Simulation summary

Zr4InAl in C2/m | r²SCAN | mean interband ε2 from 800 to 2500 nm 39
Ga₄Nb₃Ti in Pmn2₁ | r²SCAN | mean interband ε2 from 800 to 2500 nm 46
Rh₃Ti₂Mg in P4/mmm | r²SCAN | mean interband ε2 from 800 to 2500 nm 37
RuCoCaSi₂ in I4̄m2 | r²SCAN | mean interband ε2 from 800 to 2500 nm 21
Ca2ZrPt7P3 in I-4m2 | r²SCAN | mean interband ε2 from 800 to 2500 nm 29
Ag₂TbSi₂ in I4/mmm | r²SCAN | mean interband ε2 from 800 to 2500 nm 27
PdPtCu in I4mm | r²SCAN | mean interband ε2 from 800 to 2500 nm 47
AlIr₂TaCa in I4̄m2 | r²SCAN | mean interband ε2 from 800 to 2500 nm 30
HfNb2AlC2 in P63/mmc | r²SCAN | mean interband ε2 from 800 to 2500 nm 21
LaPd5Sn2 in Immm | r²SCAN | mean interband ε2 from 800 to 2500 nm 29
Ni4CuN in C2/c | r²SCAN | mean interband ε2 from 800 to 2500 nm 45
AgPt₅ in P4/mmm | r²SCAN | mean interband ε2 from 800 to 2500 nm 66
Ru₃LaSi₇ in R3̄c | r²SCAN | mean interband ε2 from 800 to 2500 nm 26
La4Pt2O in I4/mmm | r²SCAN | mean interband ε2 from 800 to 2500 nm 26
La3Zn2Ga4 in C2/m | r²SCAN | mean interband ε2 from 800 to 2500 nm 30
Mg2NiGe in P63/mmc | r²SCAN | mean interband ε2 from 800 to 2500 nm 16
InBa₂Ge₃ in Cm | r²SCAN | mean interband ε2 from 800 to 2500 nm 11
Pt₆Pd₃Ca₂Sr in R3̄m | r²SCAN | mean interband ε2 from 800 to 2500 nm 42
Cu3MgTe4 in P-43m | r²SCAN | mean interband ε2 from 800 to 2500 nm 19
NbCo in Pnma | r²SCAN | mean interband ε2 from 800 to 2500 nm 49
Cu₆RhLi in P6̄m2 | r²SCAN | mean interband ε2 from 800 to 2500 nm 40
MoTiC₂ in R3̄m | r²SCAN | mean interband ε2 from 800 to 2500 nm 38
Al₄Zn₂Sc₃ in C2/m | r²SCAN | mean interband ε2 from 800 to 2500 nm 27
GaIn₂Ba₂ in C2/m | r²SCAN | mean interband ε2 from 800 to 2500 nm 22